tin tantalum sulfide (Sn<sub>3</sub>TaS<sub>2</sub>) (R3m), wavelength: 633, thickness: 10
functional: r²SCAN, for the best-conducting or the mean polarisation
lowest plasmon energy for the electric field along the most conductive direction or averaged over directions: 18.31 eV

CaGeSi (I4<sub>1</sub>md), wavelength: 300, thickness: 10
functional: PBEsol, for the best-conducting or the mean polarisation
lowest plasmon energy for the electric field along the most conductive direction or averaged over directions: 14.14 eV

scandium chromium carbide (ScCrC<sub>2</sub>) (P6<sub>3</sub>/mmc), wavelength: 633, thickness: 10
functional: PBE, for the best-conducting or the mean polarisation
lowest plasmon energy for the electric field along the most conductive direction or averaged over directions: 11.02 eV

intermetallic LuRh<sub>3</sub> (Pm-3m)
functional: r²SCAN, for the best-conducting or the mean polarisation
lowest plasmon energy for the electric field along the most conductive direction or averaged over directions: 3.18 eV

intermetallic SrPd (Cmcm)
functional: r²SCAN, for the best-conducting or the mean polarisation
remark: above a zero of ε1 at 0.52 eV that is too damped to count
lowest plasmon energy for the electric field along the most conductive direction or averaged over directions: 6.37 eV

intermetallic ScGaAl<sub>2</sub> (P4/mmm), wavelength: 633, thickness: 10
functional: PBE, for the best-conducting or the mean polarisation
lowest plasmon energy for the electric field along the most conductive direction or averaged over directions: 14.52 eV

intermetallic Mg<sub>2</sub>Pt (Pnma)
functional: r²SCAN, for the best-conducting or the mean polarisation
lowest plasmon energy for the electric field along the most conductive direction or averaged over directions: 14.00 eV

hafnium silicide (Hf<sub>2</sub>Si) (I4/mcm)
functional: r²SCAN, for the best-conducting or the mean polarisation
lowest plasmon energy for the electric field along the most conductive direction or averaged over directions: 19.05 eV

Heusler InPd<sub>2</sub>Y
functional: r²SCAN, for the best-conducting or the mean polarisation
lowest plasmon energy for the electric field along the most conductive direction or averaged over directions: 12.04 eV

intermetallic LiZnIn (P-6m2), wavelength: 300, thickness: 10
functional: PBEsol, for the best-conducting or the mean polarisation
lowest plasmon energy for the electric field along the most conductive direction or averaged over directions: 11.15 eV

YAgSn (P63mc)
functional: r²SCAN, for the best-conducting or the mean polarisation
remark: above a zero of ε1 at 0.38 eV that is too damped to count
lowest plasmon energy for the electric field along the most conductive direction or averaged over directions: 12.88 eV

intermetallic LiSn<sub>2</sub> (I4<sub>1</sub>/amd)
functional: r²SCAN, for the best-conducting or the mean polarisation
lowest plasmon energy for the electric field along the most conductive direction or averaged over directions: 13.34 eV

hafnium telluride (Hf<sub>5</sub>Te<sub>4</sub>) (I4/m)
functional: r²SCAN+rVV10, for the best-conducting or the mean polarisation
lowest plasmon energy for the electric field along the most conductive direction or averaged over directions: 19.01 eV

lutetium zinc silicide (LuZnSi) (P-6m2), wavelength: 633, thickness: 10
functional: PBEsol, for the best-conducting or the mean polarisation
lowest plasmon energy for the electric field along the most conductive direction or averaged over directions: 15.22 eV
photon energy at which the imaginary part of the interband dielectric function reaches 1 (highest-conductivity polarization or polarization average): 0.69 eV

GeNiSe (F-43m), wavelength: 633, thickness: 10
functional: PBEsol, for the best-conducting or the mean polarisation
lowest plasmon energy for the electric field along the most conductive direction or averaged over directions: 19.49 eV

CsCl-type CaHg (Pm-3m)
functional: r²SCAN, for the best-conducting or the mean polarisation
lowest plasmon energy for the electric field along the most conductive direction or averaged over directions: 6.83 eV

Sc2IrAu (Fm-3m)
functional: r²SCAN, for the best-conducting or the mean polarisation
remark: above a zero of ε1 at 2.39 eV that is too damped to count
lowest plasmon energy for the electric field along the most conductive direction or averaged over directions: 12.35 eV

Pd2AsTe3Se3 (R3), wavelength: 633, thickness: 10
functional: r²SCAN, for the best-conducting or the mean polarisation
remark: above a zero of ε1 at 6.16 eV that is too damped to count
lowest plasmon energy for the electric field along the most conductive direction or averaged over directions: 20.39 eV

scandium titanium nitride (Sc<sub>2</sub>TiN<sub>3</sub>) (P-3m1), wavelength: 633, thickness: 10
functional: PBEsol, for the best-conducting or the mean polarisation
remark: above a zero of ε1 at 1.54 eV that is too damped to count
lowest plasmon energy for the electric field along the most conductive direction or averaged over directions: 13.10 eV

barium magnesium tin germanide (BaMg<sub>2</sub>SnGe) (P4/nmm), wavelength: 633, thickness: 10
functional: r²SCAN+rVV10, for the best-conducting or the mean polarisation
remark: above a zero of ε1 at 1.38 eV that is too damped to count
lowest plasmon energy for the electric field along the most conductive direction or averaged over directions: 11.82 eV

intermetallic BaBePb<sub>3</sub> (Pm-3m)
functional: r²SCAN, for the best-conducting or the mean polarisation
lowest plasmon energy for the electric field along the most conductive direction or averaged over directions: 10.05 eV

HgI4 (Cmcm)
functional: r²SCAN+rVV10, for the best-conducting or the mean polarisation
lowest plasmon energy for the electric field along the most conductive direction or averaged over directions: 2.43 eV

potassium barium copper arsenide (KBaCu<sub>4</sub>As<sub>4</sub>) (Cmmm)
functional: r²SCAN+rVV10, for the best-conducting or the mean polarisation
remark: above a zero of ε1 at 0.64 eV that is too damped to count
lowest plasmon energy for the electric field along the most conductive direction or averaged over directions: 12.18 eV

Au2Tl2Br (I4/mmm)
functional: r²SCAN+rVV10, for the best-conducting or the mean polarisation
remark: above a zero of ε1 at 1.76 eV that is too damped to count
lowest plasmon energy for the electric field along the most conductive direction or averaged over directions: 10.43 eV

intermetallic Li<sub>2</sub>AgSn<sub>2</sub> (I4<sub>1</sub>/amd), wavelength: 633, thickness: 10
functional: PBEsol, for the best-conducting or the mean polarisation
remark: above a zero of ε1 at 1.72 eV that is too damped to count
lowest plasmon energy for the electric field along the most conductive direction or averaged over directions: 11.83 eV

yttrium nickel copper silicide (Y<sub>4</sub>NiCu<sub>3</sub>Si<sub>4</sub>) (Pmm2)
functional: r²SCAN, for the best-conducting or the mean polarisation
remark: above a zero of ε1 at 2.49 eV that is too damped to count
lowest plasmon energy for the electric field along the most conductive direction or averaged over directions: 15.05 eV

BiNbS2 (P-6m2)
functional: r²SCAN, for the best-conducting or the mean polarisation
lowest plasmon energy for the electric field along the most conductive direction or averaged over directions: 19.88 eV

TaNbN2Br2 (Pmm2)
functional: r²SCAN+rVV10, for the best-conducting or the mean polarisation
lowest plasmon energy for the electric field along the most conductive direction or averaged over directions: 2.61 eV

intermetallic Ba<sub>6</sub>PdPt (P312)
functional: r²SCAN, for the best-conducting or the mean polarisation
lowest plasmon energy for the electric field along the most conductive direction or averaged over directions: 6.12 eV

intermetallic ScRe<sub>2</sub> (P6<sub>3</sub>/mmc)
functional: r²SCAN, for the best-conducting or the mean polarisation
lowest plasmon energy for the electric field along the most conductive direction or averaged over directions: 21.25 eV

intermetallic KTl<sub>4</sub> (I4/mmm)
functional: r²SCAN, for the best-conducting or the mean polarisation
remark: above a zero of ε1 at 2.32 eV that is too damped to count
lowest plasmon energy for the electric field along the most conductive direction or averaged over directions: 9.67 eV

intermetallic SrMg<sub>2</sub>Cd<sub>2</sub> (I4/mmm), wavelength: 300, thickness: 10
functional: PBEsol, for the best-conducting or the mean polarisation
lowest plasmon energy for the electric field along the most conductive direction or averaged over directions: 8.35 eV